Calculated properties

A Cr interstitial in α-tellurium dioxide (P4_12_12) was studied in hybrid DFT (HSE06) (remark: this charge state isn't settled), where its nearest-neighbour Cr–O distance, charge state +4 equals 1.68 Å, its nearest-neighbour Cr–O distance, charge state +3 equals 1.88 Å, its nearest-neighbour Cr–O distance, charge state +2 equals 1.94 Å, its nearest-neighbour Cr–O distance, charge state -1 equals 1.88 Å and its nearest-neighbour Cr–O distance, charge state -2 equals 1.92 Å.

Within hybrid DFT (HSE06), interstitial Cr in HfZrO4 (P-1) (an ordered alloy) is found to have a nearest-neighbour Cr–O distance, charge state +4 of 1.79 Å, a nearest-neighbour Cr–O distance, charge state +3 of 1.90 Å, a nearest-neighbour Cr–O distance, charge state +2 of 1.93 Å, a nearest-neighbour Cr–O distance, charge state +1 of 1.97 Å, a nearest-neighbour Cr–O distance, charge state 0 of 1.98 Å and a nearest-neighbour Cr–O distance, charge state -1 of 2.00 Å.